DFT results

## PdMo2Ti3 in P4/mmm
r2SCAN-L results
remark: doubtful: it includes the strain energy of another functional's geometry
ΔEf: -0.27 eV atom⁻¹

## WNbGe2 in P-6m2
r2SCAN+SOC results
ΔEf: 0.02 eV atom⁻¹

## Ir2RuSi2 in P-3m1
r2SCAN+rVV10 results
ΔEf: -0.59 eV atom⁻¹

## BiNiIn2AgSb in C2
MACE-MPA-0 (machine-learned potential) results
ΔEf: 0.06 eV atom⁻¹

## La3O2S in P-3m1
MACE-MPA-0 (machine-learned potential) results
ΔEf: -2.65 eV atom⁻¹

## Na2CsP in R3m
PBEsol results
ΔEf: -0.26 eV atom⁻¹

## ordered LiMg0.5Zn0.25Cd0.25As in I-42m
r2SCAN results
ΔEf: -0.75 eV atom⁻¹

## KHSe in R3m
optPBE-vdW results
ΔEf: -0.74 eV atom⁻¹
measured: KHSe (R-3m): formation enthalpy = -35.9 kcal/mol (298 K)